Calculated properties

## CoPt3Si4 [Pm], +1.5% shear strain between [010] and [001]
SevenNet-l3i5 (machine-learned potential) results
total energy per atom referenced to zero strain: 0.215 meV/atom
shearing stress: 0.671 GPa

## A-type La2O3, [0001] axis strained uniaxially by -2%
PBE results
total energy per atom referenced to zero strain: 2.030 meV/atom
uniaxial stress (tension positive): -1.792 GPa

## ordered WSe0.25S1.75 [Cm], ε_biax = -3.6% in the (100) plane, all other strains zero
PET-OMat-S+D3(BJ) (machine-learned potential) results
total energy per atom referenced to zero strain: 42.92 meV/atom
average in-plane stress (tensile positive): -11.59 GPa

## MoO9W2 [Cmmm], +3% equibiaxial strain in (001)
MACE-MPA-0 (machine-learned potential) results
total energy per atom referenced to zero strain: 33.86 meV/atom
average in-plane stress (tensile positive): 10.93 GPa

## B2 RuV, -1% equibiaxial strain in (001)
SevenNet-l3i5 (machine-learned potential) results
total energy per atom referenced to zero strain: 2.072 meV/atom
average in-plane stress (tensile positive): -2.381 GPa

## InSbTe3, two-dimensional crystal, strained +3.2% along both in-plane axes
MS2 results
total energy per atom referenced to zero strain: 13.36 meV/atom
average in-plane stress σ_2D (+ tensile, − compressive): 2.179 N/m

## L12 PtAu3 [Pm-3m], -0.5% uniaxial strain along [111]
MACE-MPA-0 (machine-learned potential) results
total energy per atom referenced to zero strain: 0.166 meV/atom
uniaxial stress (tension positive): -0.598 GPa

## TlSe-type In0.5Ga0.5Se [I4/mcm], ε_biax = +1.5% in the (110) plane, all other strains zero
PBEsol results
total energy per atom referenced to zero strain: 2.690 meV/atom
average in-plane stress (tensile positive): 1.226 GPa

## lonsdaleite Ge, +1.2% equibiaxial strain in (0001)
PBEsol results
total energy per atom referenced to zero strain: 3.239 meV/atom
average in-plane stress (tensile positive): 1.837 GPa

## Co6Ge3MgSi3 [P-6m2], +2.4% equibiaxial strain in (0001)
PET-OMat-S (machine-learned potential) results
total energy per atom referenced to zero strain: 13.36 meV/atom
average in-plane stress (tensile positive): 6.754 GPa

## hexagonal BN, +1.5% [1-100] uniaxial strain, lateral dimensions fixed
GFN1-xTB (tight binding) results
total energy per atom referenced to zero strain: 5.281 meV/atom
uniaxial stress (tension positive): 12.14 GPa

## cubic InN, +2% [111] uniaxial strain, lateral dimensions fixed
GFN1-xTB (tight binding) results
total energy per atom referenced to zero strain: 2.512 meV/atom
uniaxial stress (tension positive): 2.406 GPa

## OsSi [Pm-3m], [110]–[001] shear strain: +1.5%
MACE-MPA-0 (machine-learned potential) results
total energy per atom referenced to zero strain: 0.600 meV/atom
shearing stress: 0.999 GPa

## Ba2O9SrTi3 [Pm], +0.8% equibiaxial strain in (001)
PBE results
total energy per atom referenced to zero strain: 0.659 meV/atom
average in-plane stress (tensile positive): 1.088 GPa

## Al2PAs [R3m], +1.2% biaxial strain in the (0001) plane
PET-OMat-S+D3(BJ) (machine-learned potential) results
total energy per atom referenced to zero strain: 3.375 meV/atom
average in-plane stress (tensile positive): 2.043 GPa

## wurtzite AsGa [P63mc], ε_biax = +2% in the (10-10) plane, all other strains zero
PBEsol+D3 results
total energy per atom referenced to zero strain: 9.662 meV/atom
average in-plane stress (tensile positive): 3.232 GPa

## B3N2P [Cm], [010] axis strained uniaxially by -2.4%
GFN1-xTB (tight binding) results
total energy per atom referenced to zero strain: 8.288 meV/atom
uniaxial stress (tension positive): -14.45 GPa

## HfSnS4 [Cmmm], -2% biaxial strain in the (001) plane
PET-OMat-S (machine-learned potential) results
total energy per atom referenced to zero strain: 6.158 meV/atom
average in-plane stress (tensile positive): -2.145 GPa

## Cs3La3Si2I4 [Cc], +1% biaxial strain in the (001) plane
PBE results
total energy per atom referenced to zero strain: 0.821 meV/atom
average in-plane stress (tensile positive): 0.283 GPa

## MgFeO2 [Pmmm], -0.5% biaxial strain in the (001) plane
PBE results
total energy per atom referenced to zero strain: 0.493 meV/atom
average in-plane stress (tensile positive): -1.355 GPa

## HfZrS4, sheet, +0.75% biaxial strain in its plane
PBEsol results
total energy per atom referenced to zero strain: 1.224 meV/atom
average in-plane stress σ_2D (+ tensile, − compressive): 0.700 N/m

## ordered Sn0.25Ge0.75 [P-6m2], +1% equibiaxial strain in (0001)
r2SCAN results
total energy per atom referenced to zero strain: 1.878 meV/atom
average in-plane stress (tensile positive): 1.367 GPa

## ordered Ge0.5Sn0.5S1.5Se0.5 [P3m1], -4.5% equibiaxial strain in (0001)
PBE+D3(BJ) results
total energy per atom referenced to zero strain: 46.68 meV/atom
average in-plane stress (tensile positive): -8.169 GPa

## rutile GeO2 [P42/mnm], [100] axis strained uniaxially by -2%
rigid-ion Morse (force field) results
total energy per atom referenced to zero strain: 4.009 meV/atom
uniaxial stress (tension positive): -6.812 GPa

## alpha-CuInSe2, -0.75% equibiaxial strain in (001)
r2SCAN results
total energy per atom referenced to zero strain: 0.568 meV/atom
average in-plane stress (tensile positive): -0.499 GPa

## Ti2CrN3 [Immm], +1.6% biaxial strain in the (001) plane, other dimensions held
SevenNet-0 (machine-learned potential) results
total energy per atom referenced to zero strain: 7.895 meV/atom
average in-plane stress (tensile positive): 8.306 GPa

## MgMnGe [P4/nmm], -1.5% uniaxial strain along [001]
PET-OMat-S (machine-learned potential) results
total energy per atom referenced to zero strain: 1.389 meV/atom
uniaxial stress (tension positive): -1.867 GPa

## ordered Hf0.5Zr0.5Si0.5Ge0.5O4 [I-4m2], ε_biax = +3.6% in the (001) plane, all other strains zero
PET-MAD-S 1.6 (machine-learned potential) results
total energy per atom referenced to zero strain: 38.04 meV/atom
average in-plane stress (tensile positive): 13.48 GPa

## WMoSe4, sheet, +1.5% uniaxial strain in its plane, at right angles to a shortest lattice vector
GFN1-xTB (tight binding) results
total energy per atom referenced to zero strain: 1.941 meV/atom
2D uniaxial stress σ (positive in tension): 1.271 N/m

## chalcopyrite CuGaSe2, +0.5% equibiaxial strain in (001)
PBE results
total energy per atom referenced to zero strain: 0.266 meV/atom
average in-plane stress (tensile positive): 0.379 GPa

## Ge2S3Sc2Se2 [P3m1], +1% equibiaxial strain in (0001)
rVV10 results
total energy per atom referenced to zero strain: 1.556 meV/atom
average in-plane stress (tensile positive): 1.148 GPa

## ordered HgS0.25Se0.25Te0.5 [P3m1], [0001] axis strained uniaxially by +2.4%
PET-OMAD-S (machine-learned potential) results
total energy per atom referenced to zero strain: 3.257 meV/atom
uniaxial stress (tension positive): 1.400 GPa